First-principles data

Task: estimate the PBEsol+DMFT result for NbW2MoS8 (Pmm2).
Answer: largest lasting moment of a d shell in the paramagnet 0.120 μB, largest instantaneous moment of a d shell 1.740 μB and mass enhancement of the quasiparticles 1.089

Q: What does PBEsol+DMFT give for Fe4Ga3Ge (P4/mmm)?
A: The largest lasting moment of a d shell in the paramagnet is 0.665 μB, the largest instantaneous moment of a d shell is 1.798 μB and the mass enhancement of the quasiparticles is 1.693.

Q: What does PBEsol+DMFT give for ScNb₄Fe₅ (No. 123)?
A: The largest lasting moment of a d shell in the paramagnet is 0.972 μB, the largest instantaneous moment of a d shell is 1.912 μB and the mass enhancement of the quasiparticles is 2.086.

Task: estimate the PBEsol+DMFT result for VMn₃Se₆ (No. 148).
Answer: largest lasting moment of a d shell in the paramagnet 4.064 μB and largest instantaneous moment of a d shell 4.167 μB

Task: estimate the PBEsol+DMFT result for W₃VS₈ (No. 187).
Answer: largest lasting moment of a d shell in the paramagnet 0.472 μB, largest instantaneous moment of a d shell 1.815 μB and mass enhancement of the quasiparticles 1.430

Task: estimate the PBEsol+DMFT result for CrCoPt₆ (No. 99) (+1% biaxial strain in the (001) plane).
Answer: largest lasting moment of a d shell in the paramagnet 3.406 μB and largest instantaneous moment of a d shell 3.681 μB

Q: What does PBEsol+DMFT give for Mg₄RuAg₃ (No. 123)?
A: The largest lasting moment of a d shell in the paramagnet is 0.267 μB, the largest instantaneous moment of a d shell is 1.341 μB and the mass enhancement of the quasiparticles is 1.227.

Q: What does PBEsol+DMFT give for MgCdMn₄S₂Se₄ (No. 1) (on the lattice of MgCdZn4S2Se4)?
A: The largest lasting moment of a d shell in the paramagnet is 4.752 μB and the largest instantaneous moment of a d shell is 4.778 μB.

Q: What does PBEsol+DMFT give for MnFe₄Pt₃Pd₄ (No. 47) (+3% shear strain between [100] and [010]) (remark: not the ground state)?
A: The largest lasting moment of a d shell in the paramagnet is 3.871 μB and the largest instantaneous moment of a d shell is 3.982 μB.

Q: What does PBEsol+DMFT give for Li2MoSe4 (Fd-3m)?
A: The largest lasting moment of a d shell in the paramagnet is 0.066 μB and the largest instantaneous moment of a d shell is 1.758 μB.

Task: estimate the PBEsol+DMFT result for Mg2Hg2Zn3CuS8 (Pm) (on the lattice of Mg2Hg2Zn3CdS8).
Answer: largest lasting moment of a d shell in the paramagnet 0.071 μB, largest instantaneous moment of a d shell 0.418 μB and mass enhancement of the quasiparticles 1.026

Q: What does PBEsol+DMFT give for Au₄NiGa (No. 65)?
A: The largest lasting moment of a d shell in the paramagnet is 0.152 μB, the largest instantaneous moment of a d shell is 0.985 μB and the mass enhancement of the quasiparticles is 1.339.

Q: What does PBEsol+DMFT give for A15 V₃Pt (No. 223) (-3% uniaxial strain along [111])?
A: The largest lasting moment of a d shell in the paramagnet is 0.281 μB, the largest instantaneous moment of a d shell is 1.903 μB and the mass enhancement of the quasiparticles is 1.318.

Q: What does PBEsol+DMFT give for NbCo₆Ti₅ (No. 65)?
A: The largest lasting moment of a d shell in the paramagnet is 0.496 μB, the largest instantaneous moment of a d shell is 1.763 μB and the mass enhancement of the quasiparticles is 1.661.

Task: estimate the PBEsol+DMFT result for MgV₂O₄ (No. 160) (remark: not the ground state).
Answer: largest lasting moment of a d shell in the paramagnet 1.933 μB and largest instantaneous moment of a d shell 2.139 μB

Task: estimate the PBEsol+DMFT result for HfZrMoSe6 (R3).
Answer: largest lasting moment of a d shell in the paramagnet 1.519 μB and largest instantaneous moment of a d shell 2.257 μB

Q: What does PBEsol+DMFT give for IrCoNi₂Al₄ (No. 69)?
A: The largest lasting moment of a d shell in the paramagnet is 0.285 μB, the largest instantaneous moment of a d shell is 1.349 μB and the mass enhancement of the quasiparticles is 1.341.

Task: estimate the PBEsol+DMFT result for NbPdSi (No. 62).
Answer: largest lasting moment of a d shell in the paramagnet 0.074 μB, largest instantaneous moment of a d shell 1.743 μB and mass enhancement of the quasiparticles 1.101

Q: What does PBEsol+DMFT give for TiCoNi₂ (No. 123)?
A: The largest lasting moment of a d shell in the paramagnet is 0.306 μB, the largest instantaneous moment of a d shell is 1.614 μB and the mass enhancement of the quasiparticles is 1.556.

Q: What does PBEsol+DMFT give for HfCuIr2Co2Al2 (P-4m2)?
A: The largest lasting moment of a d shell in the paramagnet is 0.254 μB, the largest instantaneous moment of a d shell is 1.419 μB and the mass enhancement of the quasiparticles is 1.452.

Task: estimate the PBEsol+DMFT result for Nb₂SiC (No. 194) (+1% biaxial strain in the (0001) plane).
Answer: largest lasting moment of a d shell in the paramagnet 0.059 μB, largest instantaneous moment of a d shell 1.687 μB and mass enhancement of the quasiparticles 1.060

Q: What does PBEsol+DMFT give for ScRh₄In₃ (No. 166) (+6.75% shear strain between [1-100] and [0001])?
A: The largest lasting moment of a d shell in the paramagnet is 0.075 μB, the largest instantaneous moment of a d shell is 1.151 μB and the mass enhancement of the quasiparticles is 1.113.

Task: estimate the PBEsol+DMFT result for Fe₄CoAl₂ (No. 166) (at 2 GPa).
Answer: largest lasting moment of a d shell in the paramagnet 1.817 μB and largest instantaneous moment of a d shell 2.331 μB

Q: What does PBEsol+DMFT give for Sr₂Cu₃O₅ (No. 65)?
A: The largest lasting moment of a d shell in the paramagnet is 0.342 μB, the largest instantaneous moment of a d shell is 0.906 μB and the mass enhancement of the quasiparticles is 3.100.